Task: estimate the r2SCAN+rVV10 result for lanthanum-doped wurtzite Al0.75Sc0.25N (16.7% of cation sites) ((0001) monodomain film, in-plane biaxial strain +3%, a single quasi-random Al28Sc12La8N48 configuration) (remark: this method missed its lab check).
Answer: piezoelectric constant d33,f of a clamped film (along its normal) 14.71 pm/V